Calculations on ordered CsAl0.5Ga0.5F4 (I4/mmm) with r²SCAN+D4 yield a harmonic average of the effective mass of holes over crystal directions of 2.237 m₀ and a maximum phonon frequency at Γ (simulation cell) of 692.2 cm-1.
With GGA-PBEsol, we obtain for SnSi4C5 (I-4) a harmonic average of the effective mass of holes over crystal directions of 0.478 m₀, a G_VRH of 159.6 GPa, a VRH Young's modulus of 379.2 GPa, an elastic tensor component C11 of 382.7 GPa and an elastic tensor component C12 of 93.96 GPa.
Calculations on K2PbSSe (P21/m) with r²SCAN yield a harmonic average of the effective mass of holes over crystal directions of 0.889 m₀.
With HLE17, we obtain for Ba2BiNbO6 (C2/m) (remark: doubtful) a harmonic average of the effective mass of holes over crystal directions of 0.444 m₀.
Calculations on Li2SrSiS4 (I-42m) with GGA-PBEsol yield a harmonic average of the effective mass of holes over crystal directions of 0.737 m₀, a G_VRH of 25.82 GPa, a VRH Young's modulus of 65.34 GPa, an elastic tensor component C11 of 89.90 GPa and an elastic tensor component C12 of 30.15 GPa.
Calculations on KNaTeBr2Cl4 (C2) with DFT-LDA (remark: doubtful) yield a harmonic average of the effective mass of holes over crystal directions of 2.674 m₀.
With GGA-PBEsol, we obtain for ordered Cs1.5Rb0.5AuP (Pm) a harmonic average of the effective mass of holes over crystal directions of 0.905 m₀, a G_VRH of 6.91 GPa, a VRH Young's modulus of 18.54 GPa, a Poisson's ratio (Voigt–Reuss–Hill average) of 0.342 and an isotropic aggregate V_P of 2.192 km s⁻¹.
Calculations on Ag2ZrTeO6 (R3) with r²SCAN (remark: doubtful) yield a harmonic average of the effective mass of holes over crystal directions of 2.558 m₀.
Calculations on K3NbSe4 (I-43m) with r²SCAN-L yield a harmonic average of the effective mass of holes over crystal directions of 1.083 m₀.
With MS2, we obtain for Ba4SeSH4 (Cmmm) (remark: doubtful) a harmonic average of the effective mass of holes over crystal directions of 2.462 m₀.
Calculations on In2GaN3 (P-3m1) (on the lattice of Sc2GaN3) with GGA-PBEsol (remark: doubtful) yield a harmonic average of the effective mass of holes over crystal directions of 0.582 m₀.
With mBJ, we obtain for AgLiHgSiS4 (I-4) a harmonic average of the effective mass of holes over crystal directions of 1.607 m₀.
Calculations on La3YAg4Te8 (P1) with HISS yield a harmonic average of the effective mass of holes over crystal directions of 0.456 m₀ and an alloy formation enthalpy from the P212121 parent compounds YAgTe2 and LaAgTe2 of 3.645 meV atom⁻¹.
Calculations on NaTaF6 (Fm-3m) with DFT-LDA (remark: doubtful) yield a harmonic average of the effective mass of holes over crystal directions of 4.858 m₀.
With BLYP, we obtain for PbMg3Se2Te2 (Amm2) a harmonic average of the effective mass of holes over crystal directions of 0.783 m₀.
With LDA+SOC, we obtain for Al2TeSe4 (I4/m) a harmonic average of the effective mass of holes over crystal directions of 1.030 m₀.